First-principles data

[optB88-vdW] W2SSe3 in No. 12, ultrathin sheet, 1-layer slab (remark: doubtful): electron affinity = 4.01 eV